RPBE//r²SCAN+rVV10 gives the reaction O-H* + GaCl3 → O-GaCl2* + HCl (first ligand exchange) on hydroxylated α-cristobalite SiO$_2$(101) (single silanols, 4.9 OH/nm²) (slab area 1.63 nm² per cell) (remark: not checked against measurements) a pre-reaction adsorption energy (negative = energetically favorable) of -0.44 eV, a final-state energy with the by-product desorbed, referenced to the isolated reactants of 0.20 eV, an E(adsorbed products before desorption) − E(separated reactants) of 0.20 eV and a desorption energy E$_{des}$ of the gaseous product of 0.00 eV.

GGA-PBEsol gives an SnS-type monolayer of GeS (at +2% strain along the zigzag axis with the other axis held, in a form that is relaxed from a start with the two planes slid opposite ways, and the metals close together between the chalcogens, on the polar form's lattice) (remark: not checked against measurements) a total energy with respect to the polar structure of 112.79 meV per 4-atom cell.

LAK on r²SCAN geometries predicts that an O atom (bonded to 1 In, 2 Ga and 1 Zn; 2.65 Å from the defect) at an O vacancy (charge 0; the missing O was bonded to 2 In and 2 Ga; nearest metals Ga at 1.8 Å, In at 1.9 Å, Ga at 2.4 Å, In at 2.6 Å and Ga at 3.4 Å) in amorphous InGaZnO4 of low density (5.53 g/cm³) (remark: such values missed their lab check; a learned potential made the glass) has a ¹⁷O quadrupolar coupling constant C_Q of 2.81 MHz.

r2SCAN meta-GGA gives rhodium [Fm$\bar{3}$m] (constant hydrostatic P = 4 GPa, tension ∥ [111], other σ$_{ij}$ relaxed, σ and ε referenced to the state under P alone) (remark: run without spin, though a magnetic state lies lower at the highest stress; past the first instability in r2SCAN) a volume change at 25% tensile strain of 16.8 % and a volume change at 27.5% tensile strain of 18.5 %.

HSE06 on r²SCAN geometries predicts that an O atom (bonded to 1 In and 2 Ga at 1.83 to 2.12 Å) (the higher in coupling of 2 such) in In-Ga-O in the amorphous phase (In:Ga at. ratio 1:5) (non-defective cell, melt-quench realization 7) (remark: such values missed their lab check; a learned potential made the glass) has a ¹⁷O quadrupolar coupling constant C_Q of 5.62 MHz.

HSE06 hybrid DFT predicts that a Si vacancy near the SiO$_2$/Si$_{0.75}$Ge$_{0.25}$(110) interface (Si$_{0.75}$Ge$_{0.25}$ strained to Si) (8.5 Å deep in Si$_{0.75}$Ge$_{0.25}$ from interface 2, site coordinated by 1 Ge and 3 Si) (remark: one site in one model; a nearby site is lower; a lower state of another sort isn't counted; this method missed its lab check) has a vertical charge transition level above the Si$_{0.75}$Ge$_{0.25}$ VBM (charge 0 → -1) of 0.75 eV, a lattice relaxation energy following the vertical 0 → -1 transition of 0.23 eV, a vertical charge transition level above the Si$_{0.75}$Ge$_{0.25}$ VBM (charge -1 → 0) of 0.31 eV, a lattice relaxation energy following the vertical -1 → 0 transition of 0.21 eV and a mass-weighted atomic displacement on charge capture or emission, ΔQ (0/-1) of 4.2 amu^½ Å.

optB88-vdW//rev-vdW-DF2 predicts that the reaction SiF(CH3)3* → SiF(CH3)2* + CH3* on Pt(111) (remark: not checked against measurements) has a surface reaction energy ΔE, each adsorbate in its own cell of -0.98 eV.

harmonic transition-state theory on optB88-vdW//rev-vdW-DF2 gives the decomposition of HfNF* to HfN* and F* on the Hf/N-terminated (100) surface of HfN (remark: the same calculation in rev-vdW-DF2 missed its lab check on barriers) a log10 of the rate constant of the forward reaction in s⁻¹ at 200 °C of 1.0, a log10 of the rate constant of the forward reaction in s⁻¹ at 300 °C of 3.0, a log10 of the rate constant of the forward reaction in s⁻¹ at 400 °C of 4.5 and a log₁₀(k_−1/s⁻¹), reverse step, per site with θ = 1 for each reacting adsorbate, T = 300 °C of 6.2.

r2SCAN meta-GGA gives Si3Ge (P-4m2) with P on 0.521% of the Si sites (1.9×10²⁰ cm⁻³) (ordered alloy, periodic array of neutral dopants, site beside 4 Si, at the undoped r2SCAN lattice, site symmetry -42m, no spin-orbit coupling) (remark: not checked against measurements; another form is close in energy, and other methods may prefer it) an ε$_F$ − ε$_c$ for rigid undoped-host bands at matched electron concentration of 0.226 eV and a Fermi-level DOS of the undoped crystal in the rigid-band approximation (RBA) at the same electron density n of 2.1e+21 per eV per cm³.

PBEsol ΔSCF on r²SCAN+rVV10 geometries gives a C atom (in C14H17Ru; bonded to 3 C and Ru; one of 2 alike) of reacted Ru(EtCp)2 (split into C14H17Ru (on Ta) and H (on Ta)) on Ta(110) (clean surface) (adsorbate coverage of 0.81 per nm²) (remark: its lab check passed, but had no case like this; other products may be lower) a C 1s core-level binding energy relative to E$_F$ (calibrated against one experimental peak) of 284.68 eV.

r²SCAN+rVV10 predicts that the Ta/o-Hf$_{0.5}$Zr$_{0.5}$O$_2$/Ta stack in short circuit ((001)-oriented Pca2_1 film, (110)-oriented metal) (8 cation planes thick, ordered alloy, bcc Ta strained to fit the film, abrupt single-domain model, polarization counted from cubic fluorite, polarized from bottom to top, with one O moved from the film's outermost layer into the electrode at the bottom interface, one per 79 Å², neutral cell, planes counted from the interface that the polarization points away from) (remark: not checked against measurements) has a band shift due to the defect at cation plane 7, relative to E$_F$ of -0.03 eV and a band shift due to the defect at cation plane 8, relative to E$_F$ of 0.01 eV.

ωB97X-D3(BJ) gives the transition state of the gas-phase silylation Ir(hfac)(CO)2 + SiH4 → Ir(SiH3)(CO)2 + Hhfac (singlet path, step 2 of 2; Hhfac: hexafluoroacetylacetone (enol), hfac: hexafluoroacetylacetonate) an Ir–O distance (bond broken in the reaction) of 2.05 Å, a Mayer bond order of the Ir–O bond broken in the reaction of 0.45, a H–Si distance (bond broken in the reaction) of 2.75 Å, a Mayer bond order of the H–Si bond broken in the reaction of 0.04, an Ir-Si bond distance (bond that forms during the reaction) of 2.40 Å and a MBO(Ir–Si) for the bond formed during the reaction of 0.85.

LAK on r²SCAN geometries gives a Zn atom (bonded to 4 O and 1 H; to 4 O without the defect; 1.99 Å from the defect) at interstitial H (charge -1; as H on metal; nearest metals Zn at 1.6 Å, Zn at 2.0 Å, Zn at 3.2 Å, Ga at 3.2 Å and Zn at 3.5 Å) in Ga-Zn-O in the amorphous phase (Ga:Zn at. ratio 1:1) (remark: such values missed their lab check; a learned potential made the glass; usually not the lowest form at this charge) a zinc-67 quadrupolar coupling C_Q of 25.6 MHz.

r2SCAN meta-GGA gives As-substituted ZnO (P63mc, Zn-site dopant fraction 6.25%, dopant concentration 2.6×10²¹ cm⁻³) (neutral dopant superlattice, lattice fixed at the undoped r2SCAN value, C$_s$ site, without SOC) (remark: the same calculation in HSE06 missed its lab check) a calculated E$_g$(doped) − E$_g$(undoped), taken between host-like band edges of 0.505 eV.

r²SCAN+rVV10 predicts that one Sn atom on a free-standing 1H-WSe$_2$ sheet with a WSe3 vacancy complex cut from the top side, three Se neighbours of the missing W being absent (remark: not checked against measurements; assumes that the spin changes freely; leaving the opening costs more) has a through-plane migration barrier across the sheet from the deepest site of 0.63 eV.

r²SCAN+rVV10 gives Ca,W-codoped polar orthorhombic HfO$_2$ (Pca2₁) with 3.12% Ca and 3.12% W on the cation sites (zero external stress, single Hf$_{30}$CaWO$_{64}$ SQS cell, lowest-lying free (unconstrained) switching path found, 32-f.u. cell) (remark: not checked against measurements; its saddle is one of uniform reversal) a barrier height for polarization switching of 55.4 meV per formula unit.

r2SCAN meta-GGA gives the ($\mathrm{Ga_{Si}}$–$\mathrm{Ti_{Si}}$) defect complex in 4H-silicon carbide [P6$_3$mc] (4H, q = -1, Si site with 4 C at 1.89–1.90 Å and Si site with 4 C at 1.88–1.89 Å) a Bader charge on a single C atom at 1.2 Å from the defect centre of -2.28 e, an average Bader charge of 4 C atoms 2.5 Å from the defect center of -2.56 e, a Bader charge on a single Si atom at 2.7 Å from the defect centre of 2.79 e, an average Bader charge of 2 C atoms 3.4 Å from the defect center of -2.56 e, a Bader charge on a single Si atom at 3.5 Å from the defect centre of 2.77 e and an average Bader charge of 4 Si atoms 4.1 Å from the defect center of 2.77 e.

r²SCAN molecular dynamics predicts that the recoil ejection of F from the surface of fluorinated anatase TiO2(001), with 4.7 terminal F per nm² (one trajectory with 7.188 eV imparted along the outward normal to the topmost atom, F, held to the surface by 1 F-Ti bond, 1.28 nm² surface cell at 0 K) has a force on fluorine directed back towards the surface at 6.54 fs of 3.76 eV/Å, a force on fluorine directed back towards the surface at 14.17 fs of 3.19 eV/Å, a force on fluorine directed back towards the surface at 23.44 fs of 2.20 eV/Å, a force on fluorine directed back towards the surface at 32.68 fs of 1.36 eV/Å, a force on fluorine directed back towards the surface at 47.93 fs of 0.66 eV/Å and a force on fluorine directed back towards the surface at 62.62 fs of 0.37 eV/Å.

r2SCAN meta-GGA gives Zn on Hf's site in HfSiO4 [I41/amd] (net spin 0 μB at charge 0 and 1 μB at charge -1, in a metastable form at charge -1) (remark: the spin is unsure; one charge is never the lowest (negative U); less sure for a partly filled level; this method missed its lab check) a (0/−1) thermodynamic transition level above the valence band edge of 0.07 eV and a (0/−1) thermodynamic transition level below the conduction band edge of 5.92 eV.

r2SCAN meta-GGA gives interfacial Fe in the Mo(110)/Si$_3$N$_4$(0001) coincidence interface (beta polymorph of Si$_3$N$_4$) (solute on an Mo site 1.2 Å from the interface, one per 1.05 nm², 15:2 cell match, 19.5° rotation, Si$_3$N$_4$ strain 3.6% and 1.5%) (remark: not checked against measurements; an idealized interface, with no sites tried inside the Si3N4) a segregation energy relative to a substitutional site in bulk Mo (negative = favorable segregation) of -0.83 eV.

transition-state theory with Eckart tunneling on PBE0-D3(BJ)//ωB97X-D3(BJ) predicts that the gas-phase oxidative addition TaHCp2 + H2O → TaH2Cp2(OH) (remark: the same calculation in ωB97M-V missed its lab check on rates; needs a change of spin, so may be far slower; may be far slower at low pressure; a path in another spin may be far faster; strong spin-orbit coupling is left out) has a decadic logarithm of the infinite-pressure rate coefficient in cm³ s⁻¹ molecule⁻¹ for the singlet route at 100 °C of -15.3, a decadic logarithm of the infinite-pressure rate coefficient in cm³ s⁻¹ molecule⁻¹ for the singlet route at 200 °C of -15.0, a decadic logarithm of the infinite-pressure rate coefficient in cm³ s⁻¹ molecule⁻¹ for the singlet route at 300 °C of -14.8 and a decadic logarithm of the infinite-pressure rate coefficient in cm³ s⁻¹ molecule⁻¹ for the singlet route at 400 °C of -14.6.

HSE06 ΔSCF on r²SCAN geometries gives vanadium substituting for Ti in tetragonal strontium titanate (charge +1, atom: Ti with 6 O at 1.85 to 2.15 Å, 3.9 Å from the defect) (remark: such values missed their lab check, which had only other elements) a Ti 2p binding energy shift with respect to the pristine bulk of -0.05 eV.

BEEF-vdW on rev-vdW-DF2 geometries gives an ordered monolayer of the phosphonic acid C10H6F17O3P (R-PO(OH)2 → RPO3H* + ½ H2, R = 1H,1H,2H,2H-perfluorodecyl) on unmodified cobalt (0001) (3.17 molecules/nm², 1 per cell) (remark: this kind of calculation missed its lab check; such changes were mostly too negative) a WF shift vs. uncoated substrate of 0.18 eV.

harmonic transition-state theory on optB88-vdW//rev-vdW-DF2 gives CH$_3$C(CH)O* → CH$_2$C(CH)O* + H* on Al/Cu-terminated η2-CuAl(001) (axes b < c < a) (remark: the same calculation in rev-vdW-DF2 missed its lab check on barriers) a log10 of the rate constant of the forward reaction in s⁻¹ at 200 °C of -0.8, a log10 of the rate constant of the forward reaction in s⁻¹ at 300 °C of 1.4, a log10 of the rate constant of the forward reaction in s⁻¹ at 400 °C of 3.0 and a log₁₀(k_−1/s⁻¹), reverse step, per site with θ = 1 for each reacting adsorbate, T = 300 °C of 3.9.